{"formula": "rhombohedral RuCu3", "sg": "R-3m, rhombohedral", "xc": "DFT-r2SCAN", "density of states within about 0.2 eV of the Fermi level [states/eV per atom]": 0.707, "mean Fermi velocity [10⁵ m/s]": 4.634}
{"formula": "RbBiRu2O6", "sg": "P4/mmm", "xc": "revPBE", "density of states within about 0.2 eV of the Fermi level [states/eV per atom]": 0.472}
{"formula": "hexagonal HfTaN2", "sg": "P-6m2, hexagonal", "xc": "DFT-PBE", "density of states within about 0.2 eV of the Fermi level [states/eV per atom]": 0.333, "mean Fermi velocity [10⁵ m/s]": 4.797}
{"formula": "monoclinic MnFeGaAs", "sg": "P21, monoclinic", "case": "+2.25% biaxial strain parallel to (010), zero out-of-plane strain", "xc": "DFT-PBEsol", "density of states within about 0.2 eV of the Fermi level [states/eV per atom]": 0.681, "spin polarisation near the Fermi level [%]": -56.64, "largest spin moment on one atom [μB]": 2.059, "energy relative to the unstrained cell [meV/atom]": 13.77, "mean in-plane stress, positive in tension [GPa]": 7.343}
{"formula": "hexagonal zirconium nitride", "sg": "P63/mmc, hexagonal", "case": "uniaxial strain ε = +0.5% along [0001]", "xc": "DFT (LDA)", "density of states within about 0.2 eV of the Fermi level [states/eV per atom]": 0.269}
{"formula": "orthorhombic Cu3PSb", "sg": "Pmm2, orthorhombic", "case": "lattice fixed to that of Cu3PAs", "xc": "WC", "density of states within about 0.2 eV of the Fermi level [states/eV per atom]": 0.439}
{"formula": "orthorhombic ZrTi2Zn2Sn2", "sg": "Fmmm, orthorhombic", "case": "-3% biaxial strain parallel to (010), zero out-of-plane strain", "xc": "DFT (LDA)", "remark": "doubtful: the average over energy may be far from the value at the Fermi level itself, and can even change the other way", "density of states within about 0.2 eV of the Fermi level [states/eV per atom]": 0.664}
{"formula": "monoclinic HfTi2NbN4", "sg": "P2/m, monoclinic", "xc": "AM05", "density of states within about 0.2 eV of the Fermi level [states/eV per atom]": 0.408}
{"formula": "FeCo2Ni", "sg": "P4/mmm", "xc": "LAK", "density of states within about 0.2 eV of the Fermi level [states/eV per atom]": 0.625, "mean Fermi velocity [10⁵ m/s]": 4.588, "spin polarisation near the Fermi level [%]": -64.54, "largest spin moment on one atom [μB]": 2.969}
{"formula": "GaAs", "sg": "P63/mmc", "case": "at 1.5 GPa", "xc": "r2SCAN+rVV10", "remark": "doubtful: it relaxed to a cell whose proportions differ from the given one's by over 8%", "density of states within about 0.2 eV of the Fermi level [states/eV per atom]": 0.123}
{"formula": "tetragonal Pb3Si7", "sg": "I-4m2, tetragonal", "xc": "DFT-r2SCAN", "density of states within about 0.2 eV of the Fermi level [states/eV per atom]": 0.321}
{"formula": "rhombohedral PdAu", "sg": "R-3m, rhombohedral", "case": "ε_biax = +0.75% in the (0001) plane", "xc": "BLYP", "density of states within about 0.2 eV of the Fermi level [states/eV per atom]": 0.677, "mean Fermi velocity [10⁵ m/s]": 4.735, "energy relative to the unstrained cell [meV/atom]": 0.921, "mean in-plane stress, positive in tension [GPa]": 1.031}
{"formula": "NiPt", "sg": "Pm-3m", "xc": "DFT (LDA)", "density of states within about 0.2 eV of the Fermi level [states/eV per atom]": 1.650, "mean Fermi velocity [10⁵ m/s]": 3.221, "energy relative to the CuPt type structure [meV/atom]": 17.35}
{"formula": "perovskite strontium cobaltite", "xc": "optB88-vdW", "density of states within about 0.2 eV of the Fermi level [states/eV per atom]": 0.705, "spin polarisation near the Fermi level [%]": -75.82, "largest spin moment on one atom [μB]": 1.856, "experiment": "ordered moment = 2.5 μB (cubic perovskite, single crystal, for Co, high-pressure synthesis)"}
{"formula": "TiTaGeSi3", "sg": "C2", "case": "-3.6% biaxial strain in the (100) plane", "xc": "DFT-PBE", "density of states within about 0.2 eV of the Fermi level [states/eV per atom]": 0.265, "energy relative to the unstrained cell [meV/atom]": 47.25, "mean in-plane stress, positive in tension [GPa]": -14.95}
{"formula": "orthorhombic TiVGe4", "sg": "F222, orthorhombic", "case": "uniaxial strain ε = -1.6% along [100]", "xc": "DFT-PBE", "density of states within about 0.2 eV of the Fermi level [states/eV per atom]": 0.450, "energy relative to the unstrained cell [meV/atom]": 2.294, "uniaxial stress, positive in tension [GPa]": -2.968}